Calculated properties

| Compound | Space group | Case | Theory | Remark | Result |
|---|---|---|---|---|---|
| monoclinic hafnium oxide | - | pair made of a copper interstitial defect and indium incorporated on the hafnium sublattice (Cu_i–In_Hf), charge +2, atom: Cu with 4 O at 1.82 to 1.84 Å, 1 In at 2.56 Å and 1 Hf at 2.59 Å, part of the defect | DFT-r2SCAN | - | Bader charge of Cu (ground state) 1.15 e |
| otherwise hydrogen-terminated 4H-SiC(11-20) surface | - | band of the bend of SiH bonded to three C (mixed with the Si-C stretch of C bonded to four Si; the highest in wavenumber of 3 such; one mode per cell) at the reacting site after the step SiH4(g) → SiH3* + H* (at two bonded surface atoms (bare Si and bare C)), cell covering 1.1 square nanometres | rev-vdW-DF2 | not checked against measurements; the product may have lower forms | infrared intensity (per cell, field normal to the surface) 62 km/mol |
| diffusion of molybdenum along the Σ3 (111)[1-10] symmetrical tilt grain boundary in face-centered cubic iridium | - | - | DFT-PBEsol | the same calculation in r2SCAN missed its lab check | segregation energy from its most stable site in bulk Ir (negative if bound) -0.08 eV |
| HI on acac-precovered Rh(111) (1.9 acac/nm²) | - | 1.57 nm² cell, acac: acetylacetonate | r2SCAN+rVV10//rev-vdW-DF2 | the same calculation in rev-vdW-DF2 missed its lab check on clean surfaces; the slab's lower magnetic state isn't used | adsorption energy (negative if bound) -0.79 eV |
| bare (-111)-oriented monoclinic ZrO2 surface | - | ordered monolayer of the phosphonic acid C12H11O3P (R-PO(OH)2 → RPO3H* + H*, R = biphenyl-4-yl, H* on a surface anion), molecular coverage 4.51 nm⁻², 2 per periodic cell | BEEF-vdW on rev-vdW-DF2 geometries | not checked against measurements; a proton has passed between the heads, so the equation gives their average form | reaction energy per molecule (from the uncoated surface and the gas, negative if favourable) -2.11 eV |
| SnO2 (tin dioxide) | P4_2/mnm | rutile-type, pulled along [100] with all other stress components at zero | DFT-r2SCAN | - | true tensile stress (at 1% tensile strain) 1.27 GPa; true tensile stress (at 2.5% tensile strain) 3.24 GPa; true tensile stress (at 5% tensile strain) 6.58 GPa; true tensile stress (at 7.5% tensile strain) 10.0 GPa; true tensile stress (at 10% tensile strain) 13.3 GPa; true tensile stress (at 12.5% tensile strain) 16.5 GPa |
| hexagonal molybdenum ditelluride | - | gold incorporated on the molybdenum sublattice (Au_Mo) | r2SCAN+rVV10 | - | distance from the Au atom to its nearest neighbour, Te (charge +1) 2.66 Å; displacement of the Au atom from the lattice site (charge +1) 0.66 Å; distance from the Au atom to its nearest neighbour, Te (charge 0) 2.65 Å; displacement of the Au atom from the lattice site (charge 0) 0.70 Å; distance from the Au atom to its nearest neighbour, Te (charge -1) 2.65 Å; displacement of the Au atom from the lattice site (charge -1) 0.73 Å |
| H interstitial (H_i) near the interface, o-HfO2(100) on a-SiO2 | - | 0.7 Å into the amorphous SiO2 from interface 1, bonded to 1 O at charge +1, bonded to 1 Si at charge -1, Fermi level at the VBM of orthorhombic HfO2, against H2 molecules | HISS | one site in one model; not checked against measurements | formation energy (charge +1) -4.63 eV; formation energy (charge 0) 3.38 eV; formation energy (charge -1) 4.98 eV |